{"formula": "amorphous SiO₂ surface bearing 4.1 OH groups per nm²", "case": "reaction [C11H19O2]* + Ru(EtCp)2 → EtCp* + [C11H19O2]Ru(EtCp)* (Ru(EtCp)2 = bis(ethylcyclopentadienyl)ruthenium) at a full inhibitor layer of 2,2,6,6-tetramethyl-3,5-heptanedione (enol) (bound by Hthd + OH* → C11H19O2* + H2O; 1.4 per nm²), less one molecule per cell,, 1.45 nm² cell, gas at 10 Pa", "xc": "transition-state theory on r2SCAN+rVV10", "remark": "not checked against measurements; from a constrained structure, not a true saddle; one patch of a glass that a learned potential made; the slab has a lower form; with estimated vibrations", "log10 of the prefactor of the reaction from the adsorbed state in s⁻¹ (250 °C)": 13.2, "log10 of the rate constant of the reaction from the adsorbed state in s⁻¹ (250 °C)": -48.4}